Q: What does LAK give for AlFe2Mo (#139) (remark: doubtful: it relaxed to a cell whose proportions differ from the given one's by over 8%)?
A: The volume is 14.0 Å³/atom.

Q: What does PBE give for AlScYN3 (#107) (at 3 GPa)?
A: The volume is 11.8 Å³/atom.